r2SCAN predicts that copper substituting for gallium (Cu_{Ga}) in luzonite-type Ga3AlAs4 (alloy with ordered site occupancies) has a Bader charge of the Cu atom in charge state -2 of 0.20 e.